Simulation summary

Crystal, Space group, Case, Functional, Remark, Highest zone-center phonon frequency [cm⁻¹]
trigonal In₂Ga₂NAs₃, "P3m1, No. 156", -, PET-OMat-S (machine-learned potential), without LO-TO splitting, 481
monoclinic ordered In₀.₇₅Ga₀.₂₅As₀.₅Sb₀.₅, "C2/m, No. 12", -, r2SCAN meta-GGA, without LO-TO splitting, 162
rhombohedral BiGeTe₂, "R3̄m, No. 166", -, HSE06 hybrid DFT, without LO-TO splitting, 147
rhombohedral AlGeSb, "R3̄m, No. 166", -, PET-OMAD-S (machine-learned potential), without LO-TO splitting, 376
tetragonal Cr₃WSb₈, "P422, No. 89", -, r2SCAN meta-GGA, without LO-TO splitting, 201
trigonal HfMo₂C₂N, "P3m1, No. 156", -, DFT (PBEsol), without LO-TO splitting, 649
tetragonal Na₂CdSnS₄, "I4̄, No. 82", shear strain of +1.12% between the [110] and [001] directions, DFT (PBEsol), without LO-TO splitting, 344
orthorhombic Rb₂AuCl, "Cmcm, No. 63", -, CAM-B3LYP, without LO-TO splitting, 145
tetragonal BeHg₄Se₅, "I4̄, No. 82", (001)-plane biaxial strain: +2%, r2SCAN meta-GGA, without LO-TO splitting, 425
ZnSc2SnN4, I-4, -, r2SCAN+D3(BJ), without LO-TO splitting, 646
orthorhombic BeHgCdSe₃, "Imm2, No. 44", -, DFT (PBEsol), without LO-TO splitting, 466
tetragonal K₂SrSnTe₄, "I4̄2m, No. 121", -, DFT (PBEsol), without LO-TO splitting, 175
tetragonal lead metatantalate, "P4/mmm, No. 123", "uniaxial strain ∥ [001]: +2.25%, transverse dimensions constant", DFT (PBEsol), without LO-TO splitting, 808
trigonal SrBe₂P₂, "P3̄m1, No. 164", -, PET-OMAD-S+D3(BJ) (machine-learned potential), without LO-TO splitting, 537
rhombohedral RbScTe₂, "R3̄m, No. 166", uniaxial strain ε = +0.5% along [11̄00], DFT (PBEsol), without LO-TO splitting, 233
tetragonal NiCu₂Al, "P4/mmm, No. 123", -, DFT (PBEsol), without LO-TO splitting, 321
rhombohedral Zr₂RuAl₃, "R3̄m, No. 166", -, N12, without LO-TO splitting, 456
rhombohedral ordered In₀.₇₅Al₀.₂₅P₀.₇₅Sb₀.₂₅, "R3m, No. 160", shear strain of +1.12% between the [0001] and [112̄0] directions, PET-OMat-S (machine-learned potential), without LO-TO splitting, 337
CdI2-type hafnium diselenide, -, at a pressure of 3 GPa, rev-vdW-DF2, without LO-TO splitting, 222
tetragonal CoPdCu₂N, "P4/mmm, No. 123", (001)-plane biaxial strain: -1.5%, r2SCAN meta-GGA, without LO-TO splitting, 613
monoclinic AlIn₂Te₂S₂, "Cm, No. 8", -, PET-OMAD-S (machine-learned potential), without LO-TO splitting, 302
tetragonal AgIn₂AsS₂, "I4̄m2, No. 119", -, DFT-LDA, without LO-TO splitting, 304
tetragonal SrCuSeF, "P4/nmm, No. 129", uniaxial strain ε = +2% along [110], PET-OMAD-S (machine-learned potential), without LO-TO splitting, 300
tetragonal BSi₂P, "I4̄2d, No. 122", at a pressure of 4 GPa, HSE06 hybrid DFT, without LO-TO splitting, 808